Computed values

Crystal & Space group & Functional & max. atomic moment [Bohr magnetons] & μ_0M_s [T] & Energy change from FM to the most stable non-FM ordering [meV per magnetic atom] & observed \\
\hline
PdMo$_{7}$Se$_{16}$ & P1 & r2SCAN+rVV10 & 0.34 & 0.00 & -12 & - \\
spinel MnFe2O4 & Fd-3m & r2SCAN+U+rVV10 & 3.98 & 0.76 & -177 & ordered moment 4.6 μB (spinel, powder, for Mn, 4.2 K, mean over tetrahedral A site, about 81% Mn, rest Fe, neutron diffraction), saturation magnetisation 0.515 T (spinel, 290 K) \\